Within DFT (r2SCAN), a Ga atom (bonded to 4 O; 2.90 Å from the defect) at interstitial H (charge -1; as a hydroxyl; nearest metals In at 2.6 Å, In at 2.6 Å, Ga at 2.8 Å, Ga at 2.9 Å and In at 2.9 Å) in a-InGaO (In:Ga = 2:1) (remark: not checked against measurements; a learned potential made the glass; it may ionize in a larger cell; metals trap two of the electrons, and in HSE06 such forms are almost never as stable as charge +1; includes a lasting rearrangement of the glass; without the cell's charged background, about 0.2 eV higher per unit of positive charge; with the core hole its sign may differ) is found to have an initial-state Ga 1s binding energy relative to the average for gallium in the defect-free film of -0.08 eV and an initial-state Ga 1s core-level binding energy shift relative to the same atom in the defect-free structure of 0.06 eV.